Task: estimate the r²SCAN on HSE06 geometries result for the gallium–titanium complex (Ga_Mg–Ti_Mg) in magnesia (MgO) (No. 225) (charge 0, spin 1/2, about C2v symmetry, nucleus: O with 5 Mg at 2.10 to 2.14 Å and 1 Ti at 2.11 Å, 2.11 Å from the atom with the most spin, mean of 2 alike) (remark: this charge is never the stable one; in a test radical the isotropic part was over 25% off the all-electron value).
Answer: isotropic ¹⁷O hyperfine coupling a -5.68 MHz and axial ¹⁷O hyperfine coupling b (A∥ = a + 2b) -4.43 MHz

Task: estimate the PBEsol on HSE06 geometries result for Ga on Al's site next to Y on Al's site in α-Al2O3 (R-3c) (charge +1, spin 1/2, about C1 symmetry, nucleus: O with 3 Al at 1.87 to 2.00 Å, with the most spin).
Answer: isotropic ¹⁷O hyperfine coupling a -21.7 MHz, axial ¹⁷O hyperfine coupling b (A∥ = a + 2b) -77.0 MHz, quadrupole coupling eQVzz/h of ¹⁷O -7.28 MHz and net spin on the atom (in its Voronoi cell) 0.487 electrons

Task: estimate the r²SCAN on HSE06 geometries result for the lanthanum–tungsten complex (La_Zr–W_Hf) in hafnium zirconate (HfZrO4) (No. 7) (polar orthorhombic phase, Hf and Zr in alternate (001) planes, charge -1, spin 1, about C1 symmetry, nucleus: O with 1 W at 2.06 Å, 2 Zr at 2.14 to 2.25 Å and 1 Hf at 2.26 Å, 2.06 Å from the atom with the most spin) (remark: in a test radical the isotropic part was over 25% off the all-electron value).
Answer: isotropic ¹⁷O hyperfine coupling a -3.18 MHz and axial ¹⁷O hyperfine coupling b (A∥ = a + 2b) 2.60 MHz

Q: What does r²SCAN on HSE06 geometries give for the calcium–nitrogen complex (Ca_Hf–N_O) in baddeleyite-type hafnium dioxide (charge 0, spin 1/2, on the O site with 3 Hf at a mean 2.08 Å, about C1 symmetry, nucleus: O with 3 Hf at 2.02 to 2.12 Å, 2.61 Å from the atom with the most spin) (remark: in a test radical the isotropic part was over 25% off the all-electron value)?
A: The isotropic ¹⁷O hyperfine coupling a is -5.10 MHz and the axial ¹⁷O hyperfine coupling b (A∥ = a + 2b) is -2.98 MHz.

Task: estimate the DD-PBE0 on HSE06 geometries result for a tungsten substitutional on zirconium (W_Zr) in monoclinic zirconium oxide (No. 14) (charge +1, spin 1/2, about C1 symmetry, nucleus: O with 1 W at 2.02 Å and 2 Zr at 2.10 Å, 2.02 Å from the atom with the most spin).
Answer: isotropic ¹⁷O hyperfine coupling a 1.23 MHz, axial ¹⁷O hyperfine coupling b (A∥ = a + 2b) -3.36 MHz, quadrupole coupling eQVzz/h of ¹⁷O -2.49 MHz and net spin on the atom (in its Voronoi cell) 0.023 electrons

Q: What does hybrid DFT (HSE06) give for the aluminum–nitrogen complex (Al_Y–N_O) in cubic yttrium(III) oxide (charge +2, spin 1/2, on the Y site with 6 O at a mean 2.28 Å, about C1 symmetry, nucleus: O with 1 N at 1.39 Å and 3 Y at 2.27 to 2.54 Å, 1.39 Å from the atom with the most spin)?
A: The isotropic ¹⁷O hyperfine coupling a is -18.1 MHz, the axial ¹⁷O hyperfine coupling b (A∥ = a + 2b) is -32.4 MHz, the quadrupole coupling eQVzz/h of ¹⁷O is -11.4 MHz, the field-gradient asymmetry η is 0.50, the net spin on the atom (in its Voronoi cell) is 0.175 electrons and the net s spin on the atom (in its PAW sphere) is 0.003 electrons.

Q: What does PBEsol on HSE06 geometries give for the zirconium–lithium complex (Zr_Si–Li_i) in alpha-quartz silicon dioxide (charge 0, spin 1/2, about C2 symmetry, nucleus: O with 2 Si at 1.60 to 1.62 Å, 3.86 Å from the atom with the most spin, mean of 2 alike)?
A: The isotropic ¹⁷O hyperfine coupling a is -5.58 MHz, the axial ¹⁷O hyperfine coupling b (A∥ = a + 2b) is -0.20 MHz, the quadrupole coupling eQVzz/h of ¹⁷O is -4.80 MHz and the net spin on the atom (in its Voronoi cell) is 0.003 electrons.

Task: estimate the PBEsol on HSE06 geometries result for an osmium substitutional on germanium (Os_Ge) in rutile germanium oxide (No. 136) (charge 0, spin 1, about D2h symmetry, nucleus: O with 3 Ge at 1.86 to 1.93 Å, 3.47 Å from the atom with the most spin, mean of 4 alike).
Answer: isotropic ¹⁷O hyperfine coupling a -2.26 MHz, axial ¹⁷O hyperfine coupling b (A∥ = a + 2b) -0.31 MHz, quadrupole coupling eQVzz/h of ¹⁷O 7.78 MHz and net spin on the atom (in its Voronoi cell) 0.003 electrons